DFT results

compound  symmetry  system  theory  aluminum-27 nuclear quadrupole coupling eQV_zz/h [MHz]  net spin within the atom's Voronoi cell [electrons]
α-Al2O3  R-3c  Mg on Al's site next to a vacancy of O, charge 0, spin 1/2, about C1 symmetry, nucleus: Al with 5 O at 1.80 to 1.96 Å, 2.91 Å from the atom with the most spin  PBEsol on HSE06 geometries  4.30  0.135